According to DFT-r2SCAN, TaBiO$_4$(001) surface in P$\bar{1}$ (O-terminated, with Bi, O, O, Ta and O beneath) has a calculated surface gap of 3.39 eV.
At the DFT-HSE06 level, a randomly mixed alloy of Ru$_{0.067}$In$_{0.933}$Sb in F$\bar{4}$3m shows a calculated bandgap energy of 0.54 eV.
At the r²SCAN+rVV10 with HSE06 band edges level, a Cr dopant on a Mg site in Cd$_3$MgTe$_4$ in Amm2 shows a number of singly occupied orbitals in the +1 charge state of 3, a number of singly occupied orbitals in the 0 charge state of 4 and a number of singly occupied orbitals in the -1 charge state of 5.
According to r²SCAN+U, Ti$_2$NiO$_5$(110) surface in Cmcm (terminated by 2 O, with O beneath) has a sphere-integrated magnetisation of the outermost nickel atoms of 1.65 μ_B.
At the DFT-r2SCAN level, Zn$_2$Sr$_2$Sb$_2$O(0001) surface in P6$_3$/mmc (Zn-terminated, with Sb beneath, from the bulk band edges) shows an electron affinity χ of 3.78 eV.
At the r²SCAN with HSE06 band edges level, Se on the B site in Ag$_2$B$_2$SeS$_3$ in C2 shows a number of singly occupied orbitals in the +1 charge state of 0.00, a number of singly occupied orbitals in the 0 charge state of 1, a number of singly occupied orbitals in the -1 charge state of 0.00, a number of singly occupied orbitals in the -2 charge state of 1 and a number of singly occupied orbitals in the -3 charge state of 0.00.
According to DFT-r2SCAN, olivine-type ZnNa$_2$Cl$_4$(010) surface (terminated by a half-occupied layer of Na, with Cl beneath, from the bulk band edges) has an ionization potential (IP) of 7.32 eV.
At the r²SCAN with HSE06 band edges level, a P dopant on a Si site in baghdadite (ZrCa$_3$Si$_2$O$_9$) (site multiplicity 4, Wyckoff letter e, coordinates 0.4 0.14 0.81) (remark: further charges may be stable) shows a photoluminescence linewidth at 300 K for recombination of a valence-band hole with the defect in charge state 0 of 0.73 eV.
According to DFT-r2SCAN, interstitial Cu diffusion in MoS$_2$ (bulk 2H, +1 charge state) (remark: this method missed its lab check) has a migration energy barrier E$_m$ within the (0 0 1) plane of 0.46 eV.
According to DFT-HSE06, F on Se's site in GeSe2 in Fdd2 (site 16b at 0.06 0.13 0.67) has a transition level ε(1+/0) measured from the VBM of 1.40 eV, a transition level ε(1+/0) measured down from the CBM of 1.08 eV, a transition level ε(0/1−) measured from the VBM of 1.48 eV and a transition level ε(0/1−) measured down from the CBM of 1.00 eV.
According to r²SCAN+rVV10, hexagonal ZrBaSe$_3$(20$\bar{2}$1) surface in P6$_3$/mmc (terminated by Se (out of BaSe$_3$), with BaSe (out of BaSe$_3$) and Zr beneath and, on the other side, terminated by 2 Se (out of BaSe$_3$), with Zr, BaSe$_2$ (out of BaSe$_3$) and Zr beneath) has a γ$_{avg}$ of 0.47 J m-2 and a mean tensile surface stress τ (in-plane average) of 0.6 N/m.
At the DFT-r2SCAN level, Si on C's site next to interstitial C in C in Fd-3m shows a transition level ε(1+/0) measured from the VBM of 0.44 eV and a transition level ε(0/2−) measured from the VBM of 3.33 eV.
At the DFT-r2SCAN level, a randomly mixed alloy of Sc$_{0.367}$In$_{0.633}$N in P6$_3$mc shows a heat of formation of -0.75 eV/atom.
At the r²SCAN+rVV10 level, the (001) surface of Ba4InP4 in P42/nmc (ending in 2 Ba over 2 P) shows a workfunction of 3.72 eV.
According to r²SCAN with HSE06 band edges, a Mg dopant on a Ga site in AlGa$_7$O$_{12}$ in P$\bar{1}$ (2i, frac. coords. 0.28 0.04 0.04, growth conditions minimizing the defect's E$_{form}$) (remark: further charges may be stable) has a midgap formation energy of 0.92 eV.
According to r²SCAN with HSE06 band edges, a F dopant on an O site in RhSr$_2$SbO$_6$ in P2$_1$/c (4e site at (0.19, 0.21, 0.46), most favorable growth conditions for the defect) (remark: further charges may be stable) has a formation energy (charge +1, Fermi level at VBM) of 0.15 eV.
At the r²SCAN with HSE06 band edges level, a F dopant on an O site in Zn$_2$BaSi$_2$O$_7$ in Cmcm (Wyckoff position 16h (0.13, 0.31, 0.54), at the chemical potential limit most favourable to the defect) shows a midgap formation energy of 0.32 eV.
At the DFT-r2SCAN level, double perovskite TaInBa$_2$O$_6$(110) surface (terminated by 2 O, with Ba$_2$InTaO$_2$ beneath, from the bulk band edges) shows an ionization potential (IP) of 6.34 eV.
According to DFT-r2SCAN, SrRh$_2$P$_4$O$_{14}$(010) surface in P$\bar{1}$ (terminated by a half-occupied layer of SrRh, with O beneath) has a shift of the outer Sr atoms toward the vacuum, relative to the slab midplane of -0.29 Å and a shift of the outer Rh atoms toward the vacuum, relative to the slab midplane of -0.62 Å.
At the r²SCAN with HSE06 band edges level, In on the S site in InSc$_3$S$_6$ in R3 (9b site (0.01, 0.31, 0.1)) (remark: further charges may be stable) shows a zero-phonon line (ZPL) for hole capture at q = +2 of 1.53 eV, a lattice relaxation energy for hole capture by the +2 charge state of 0.46 eV, an avg. phonon energy (h⁺ capture at q = +2) of 28 meV, a lower-bound Huang-Rhys factor for capture of a hole by the defect with charge +2 of 16.6, a classical barrier ΔE$_b$ for non-radiative hole capture in the +2 charge state of 0.62 eV and a peak photon energy emitted if hole capture by the +2 charge state is radiative of 1.07 eV.
At the r²SCAN+rVV10 with HSE06 band edges level, a Sb dopant on a Sn site in SnGa$_2$MgAs$_4$ in I$\bar{4}$2m (growth conditions most conducive to defect formation) shows a formation energy (charge +1, Fermi level at VBM) of 0.06 eV, a formation energy (charge 0, Fermi level at VBM) of 1.20 eV and a formation energy (charge -1, Fermi level at VBM) of 2.68 eV.
According to RPA+ on HSE06's orbitals, interstitial Ca diffusion in Si (+2 charge state) has a migration energy barrier for 3D percolation of 1.66 eV.
According to r²SCAN+rVV10 with HSE06 band edges, an In-site vacancy in AlIn$_7$P$_8$ in F$\bar{4}$3m (on the 4a site, fractional coordinates 0, 0, 0) (remark: further charges may be stable) has a photoluminescence linewidth at 300 K for recombination of a valence-band hole with the defect in charge state 0 of 0.27 eV.
According to DFT-r2SCAN, Zn$_2$BaF$_6$(11$\bar{2}$0) surface in P$\bar{3}$1m (terminated by 2 F, with F beneath, from the bulk band edges) has an electron affinity χ of 2.41 eV.